DFT results

rev-vdW-DF2 predicts that Al(C$_{2}$H$_{5}$)$_{3}$* on Al/Sc-terminated Al$_{3}$Sc(111) precovered with 3.4 N(CH$_{3}$)$_{2}$/nm² (1.16 nm² cell) has an Al–C bond length in the adsorbate of 1.98 Å and an intra-adsorbate C–C bond length of 1.54 Å.
rev-vdW-DF2 predicts that Al(CH$_{3}$)$_{3}$ on N(CH$_{3}$)$_{2}$-covered, Al-terminated Al$_{3}$Ti(110) (N(CH$_{3}$)$_{2}$ coverage 3.6 nm⁻²) (1.4 nm² cell) (remark: an adsorbed state may be short-lived; it may split as it lands) has an Al–C bond length in the adsorbate of 1.97 Å.